At the MACE-MPA-0 (machine-learned potential) level, intermetallic LaCuIn (P63/mmc, #194) shows an elastic stiffness constant C44 of 30.00 GPa, a Poisson's ratio (Hill) of 0.271, a polycrystalline longitudinal sound velocity of 3.449 km s⁻¹, a transverse acoustic velocity vT in polycrystalline form of 1.934 km s⁻¹ and an elastic-constant Debye temperature TD of 220.5 K.

At the SevenNet-0 (machine-learned potential) level, LiIn3Sb2Te2 (P-4m2, #115) shows an elastic stiffness constant C44 of 12.46 GPa, a Poisson's ratio (Hill) of 0.327, a polycrystalline longitudinal sound velocity of 2.883 km s⁻¹, a transverse acoustic velocity vT in polycrystalline form of 1.462 km s⁻¹ and an elastic-constant Debye temperature TD of 148.8 K.

According to PET-OMat-S (machine-learned potential), ordered GaAs0.8Sb0.2 (I-4m2, #119) has an elastic stiffness constant C44 of 44.83 GPa, a Poisson's ratio (Hill) of 0.239, an empirical-model Hv of 5.319 GPa, a polycrystalline longitudinal sound velocity of 4.483 km s⁻¹, a transverse acoustic velocity vT in polycrystalline form of 2.626 km s⁻¹ and an elastic-constant Debye temperature TD of 296.3 K.

According to MACE-MPA-0 (machine-learned potential), intermetallic Hf2Au3Cu (P4mm, #99) has an elastic stiffness constant C44 of 45.52 GPa and a Poisson's ratio (Hill) of 0.422.